| Crystal | Space group | Method | Resistivity–mean free path product along the worst axis [×10⁻¹⁶ Ω m²] |
|---|---|---|---|
| orthorhombic PdSbO$_{4}$ | #65 | r²SCAN | 64.1 |